DFT results

With GGA-PBE, we obtain for tetragonal CuZnAl4 (I422) a DOS within ~0.2 eV of EF of 0.282 states/eV per atom.
With PBE+D3(BJ), we obtain for the fcc Ag (111) surface (slab thickness = 7.2 Å) (remark: doubtful) a DOS within ~0.2 eV of EF of 0.300 states/eV per atom.
With GGA-PBEsol, we obtain for the trigonal NbSi3C4 (11-20) surface (P3m1) (slab thickness = 4.7 Å) a DOS within ~0.2 eV of EF of 0.244 states/eV per atom.
Calculations on rhombohedral TiNbCN (R3m) with r²SCAN yield a DOS within ~0.2 eV of EF of 0.335 states/eV per atom and a ⟨vF⟩ of 6.461 10⁵ m/s.
Calculations on the (11-20) surface of AlB2-type TaB2 (P6/mmm) (7.7 Å film) with rev-vdW-DF2 yield a DOS within ~0.2 eV of EF of 0.239 states/eV per atom.
With GGA-PBE, we obtain for the cubic TaRu3 (111) surface (Pm-3m) (slab thickness = 6.7 Å) a DOS within ~0.2 eV of EF of 1.196 states/eV per atom.
Calculations on a 2D sheet of 1T-TiSSe (N = 4 layers) with PW91 yield a DOS within ~0.2 eV of EF of 0.226 states/eV per atom.
With r²SCAN, we obtain for orthorhombic MoFe2B4 (Immm) a DOS within ~0.2 eV of EF of 0.398 states/eV per atom, a near-EF spin polarization of -45.55 % and a largest on-site spin moment of 1.144 Bohr magnetons.
With GGA-PBE, we obtain for the (010) surface of IrPd2 (Cmmm) (17.4 Å film) a DOS within ~0.2 eV of EF of 1.669 states/eV per atom.
Calculations on a (10-10) thin film of Ta2WN3 (around 9 Å in thickness, indices relative to the ordered structure's axes, outermost N exchanged for As) with GGA-PBEsol yield a DOS within ~0.2 eV of EF of 0.423 states/eV per atom.
With GGA-PBEsol, we obtain for the monoclinic PdAuSn6Bi2 (001) surface (P2) (slab thickness = 5.9 Å) (remark: doubtful) a DOS within ~0.2 eV of EF of 0.529 states/eV per atom.
Calculations on the orthorhombic TaWGe2Si2 (010) surface (Amm2) (slab thickness = 4.6 Å) with r²SCAN yield a DOS within ~0.2 eV of EF of 0.728 states/eV per atom.
With DFT-LDA, we obtain for the trigonal TaNb2C3 (10-10) surface (P-3m1) (slab thickness = 11.0 Å) a DOS within ~0.2 eV of EF of 0.394 states/eV per atom.
With RPBE, we obtain for a (100) thin film of RuO2 (thickness t ≈ 11 Å) a DOS within ~0.2 eV of EF of 0.582 states/eV per atom.
Calculations on the rhombohedral W4Cr (0001) surface (R-3m) (slab thickness = 4.5 Å) with GGA-PBE yield a DOS within ~0.2 eV of EF of 1.308 states/eV per atom.
With DFT-LDA, we obtain for the cubic CoFe (110) surface (Pm-3m) (slab thickness = 3.9 Å) a DOS within ~0.2 eV of EF of 0.847 states/eV per atom, a near-EF spin polarization of -38.06 % and a largest on-site spin moment of 2.647 Bohr magnetons.